According to DFT-PBEsol, monoclinic CuInW$_2$O$_8$ [#3] has an average nearest-neighbor distance at the 6-coordinate In site of 2.146 Å.

According to DFT-r2SCAN, monoclinic indium orthoniobate has an average nearest-neighbor distance at the 6-coordinate In site of 2.172 Å.

At the DFT-PBEsol level, monoclinic Li$_2$GaInO$_4$ [#12] shows an average nearest-neighbor distance at the 6-coordinate In site of 2.170 Å.

According to PBE+D3(BJ), monoclinic In$_6$S$_2$Se$_3$Te$_4$ [#8] has an average nearest-neighbor distance at the 6-coordinate In site of 2.997 Å.

According to PBE+D3(BJ), monoclinic In$_2$Sb$_2$Se$_3$Te$_3$ [#8] has an average nearest-neighbor distance at the 6-coordinate In site of 2.950 Å.

At the DFT-PBEsol level, cubic K$_2$InGaCl$_6$ [#225] (fixed K$_2$AuGaCl$_6$ cell) (remark: doubtful) shows an average nearest-neighbor distance at the 6-coordinate In site of 2.658 Å.

At the PBE+D3(BJ) level, monoclinic In$_3$Sb$_3$Se$_4$Te$_5$ [#8] shows an average nearest-neighbor distance at the 6-coordinate In site of 2.927 Å.

According to DFT-PBE, monoclinic InScSi$_2$O$_7$ [#5] (remark: doubtful) has an average nearest-neighbor distance at the 6-coordinate In site of 2.209 Å.

At the PBE+D3(BJ) level, monoclinic In$_3$SbSe$_3$Te$_3$ [#6] shows an average nearest-neighbor distance at the 6-coordinate In site of 2.942 Å.

According to PBE+D3(BJ), monoclinic InTaCl$_8$ [#3] has an average nearest-neighbor distance at the 6-coordinate In site of 2.768 Å.

According to DFT-PBE, monoclinic LuInSi$_2$O$_7$ [#5] has an average nearest-neighbor distance at the 6-coordinate In site of 2.207 Å.

According to DFT-PBEsol, In2BiSbTe4 [C2/m] has an average nearest-neighbor distance at the 6-coordinate In site of 3.190 Å.

At the DFT-PBEsol level, monoclinic In$_2$AsSb [#8] shows an average nearest-neighbor distance at the 6-coordinate In site of 3.014 Å.

According to DFT (LDA), monoclinic YScIn$_2$N$_4$ [#10] has an average nearest-neighbor distance at the 6-coordinate In site of 2.329 Å.

At the DFT-PBEsol level, monoclinic In$_2$AlN$_3$ [#15] shows an average nearest-neighbor distance at the 6-coordinate In site of 2.293 Å.

At the DFT-PBEsol level, YInAl2N4 [C2/m] shows an average nearest-neighbor distance at the 6-coordinate In site of 2.307 Å.

According to DFT-PBEsol, YIn3N4 [C2/m] has an average nearest-neighbor distance at the 6-coordinate In site of 2.347 Å.

At the r2SCAN+D3(BJ) level, Bi2In4SeTe8 [Cm] shows an average nearest-neighbor distance at the 6-coordinate In site of 3.008 Å.